First-principles data

Co4LaB4 (space group P4_2/n, tetragonal) by DFT (PBE) → computed gap between filled and empty bands at the mesh's k-points, which can be wider than the band gap (0 if under 0.1 eV) 0.00 eV